1. ordered NaMg0.5Cd0.5 (space group P63/mmc, #194): PET-MAD-S 1.6 (machine-learned potential) (remark: without LO-TO splitting) top optical phonon 197 cm⁻¹
2. CuGaO2 (space group Cmc21, #36), +1.6% uniaxial deformation along [001]: DFT-r2SCAN (remark: doubtful) density of states within about 0.2 eV of the Fermi level 0.124 states/eV per atom
3. GeBi2Sb2Te7 (space group P-3m1, #164), -3.6% (0001) biaxial strain, out-of-plane dimension fixed: rev-vdW-DF2 mean distance to the nearest neighbour 3.008 Å, shortest distance from Bi to its first shell of neighbours 3.035 Å, longest distance from Bi to its first shell of neighbours 3.200 Å
4. beta-GaS (space group P63/mmc): vdW-DF-C09 lowest optical phonon at the zone centre (negative if imaginary) 34.11 cm⁻¹